When orthorhombic holmium orthochromite is calculated with r2SCAN+U (remark: 4f moments left out), the magnetization M is 0.00 Bohr magnetons per atom.